compound & symmetry & method & result \\
\hline
C$_{10}$H$_{12}$ClNO$_{3}$ & P2$_{1}$ & r2SCAN+rVV10 shifted to the HSE06 gap & refractive index n (λ → ∞) 1.69; optical permittivity ε$_{opt}$ 2.87; n(589 nm) 1.72; Δn(λ → ∞) 0.220; Δn(589 nm) 0.244; Abbe number 35 \\
MoO$_{2}$(HPO$_{4}$)·H$_{2}$O & P2$_{1}$/m & r2SCAN+rVV10 shifted to the HSE06 gap & refractive index n (λ → ∞) 1.78; optical permittivity ε$_{opt}$ 3.15; n(589 nm) 1.81; Δn(λ → ∞) 0.154; Δn(589 nm) 0.160; Abbe number 28 \\
C$_{18}$H$_{18}$O$_{4}$ & P$\bar{1}$ & r2SCAN+rVV10 shifted to the HSE06 gap & refractive index n (λ → ∞) 1.79; optical permittivity ε$_{opt}$ 3.22; n(589 nm) 1.86; Δn(λ → ∞) 0.546; Δn(589 nm) 0.662; Abbe number 15 \\
Li$_{2}$FeW$_{2}$O$_{8}$ & P$\bar{1}$ & r2SCAN+U shifted to the HSE06 gap & refractive index n (λ → ∞) 2.18; optical permittivity ε$_{opt}$ 4.74; n(589 nm) 2.26; Δn(λ → ∞) 0.101; Δn(589 nm) 0.114; photon energy at which the direct absorption coefficient reaches 1 μm⁻¹ 2.85 eV \\
Rb$_{3}$Ac(BO$_{3}$)$_{2}$ & P$\bar{3}$m1 & r2SCAN shifted to the HSE06 gap & refractive index n (λ → ∞) 1.64; optical permittivity ε$_{opt}$ 2.70; n(589 nm) 1.66; Δn(λ → ∞) 0.037; Δn(589 nm) 0.039; Abbe number 57 \\
YTbTl2S4 & P2/m & r2SCAN+rVV10 shifted to the HSE06 gap & refractive index n (λ → ∞) 2.57; optical permittivity ε$_{opt}$ 6.61; n(589 nm) 2.75; Δn(λ → ∞) 0.078; Δn(589 nm) 0.098; photon energy at which the direct absorption coefficient reaches 1 μm⁻¹ 3.27 eV \\
UAm$_{3}$O$_{7}$ & Cmcm & r2SCAN+U shifted to the HSE06 gap & refractive index n (λ → ∞) 2.27; optical permittivity ε$_{opt}$ 5.16; n(589 nm) 2.48; Δn(λ → ∞) 0.127; Δn(589 nm) 0.133; photon energy at which the direct absorption coefficient reaches 1 μm⁻¹ 2.29 eV \\
SrAg$_{2}$PdF$_{6}$ & P2$_{1}$/c & r2SCAN shifted to the HSE06 gap & refractive index n (λ → ∞) 1.76; optical permittivity ε$_{opt}$ 3.10; n(589 nm) 1.82; Δn(λ → ∞) 0.113; Δn(589 nm) 0.165; Abbe number 14 \\